Calculated properties

the (010) CuIn2Se3Cl surface [Cm] (d_slab = 6.1 Å) was studied in LDA (remark: doubtful: it includes the strain energy of another functional's geometry), where its surface energy σ equals 0.59 J/m².
Within MACE-MPA-0 (machine-learned potential), the (0001) cadmium oxide surface [P6_3/mmc] (d_slab = 9.5 Å) is found to have a surface energy σ of 0.45 J/m². Measurements on CdO (Fm-3m) find a mean surface energy of 0.5 J/m² (rough surface enthalpy from heat of dissolution of powder, heat of solution calorimetry).